Simulation summary

ordered K₀.₈Na₀.₂Cl (space group I4/m, #87) by HSE06@PBE -> calculated band gap 6.5 eV